| crystal | symmetry | method | remark | magnetization M [μB/atom] |
|---|---|---|---|---|
| orthorhombic ordered Rb$_{0.5}$Li$_{0.5}$CuI$_2$ | #23 | r2SCAN+rVV10 | - | 0.00 |
| hexagonal ThRh$_3$B | #187 | r2SCAN meta-GGA | - | 0.00 |
| trigonal scandium(II) fluoride | #164 | r2SCAN+rVV10 | the magnetic order is undecided | 0.00 |
| rhombohedral barium metatitanate | - | r2SCAN meta-GGA | - | 0.00 |
| rhombohedral Na$_4$HgSb$_2$ | #166 | r2SCAN+rVV10 | - | 0.00 |
| triclinic CuCl$_3$ | #2 | r2SCAN+rVV10 | - | 0.00 |
| tetragonal KCdSb | #129 | r2SCAN+rVV10 | - | 0.00 |
| trigonal In$_2$Ga$_3$Se$_3$ | #147 | r2SCAN+rVV10 | - | 0.00 |
| tetragonal silicon dicarbodiimide | #118 | r2SCAN+rVV10 | - | 0.00 |
| tetragonal NaDyPb$_2$ | #139 | r2SCAN meta-GGA | 4f moments left out | 0.00 |
| Cs3Ag3As2 | R-3m | DFT (PBEsol) | - | 0.00 |
| monoclinic KTlTe$_3$ | #9 | r2SCAN+rVV10 | - | 0.00 |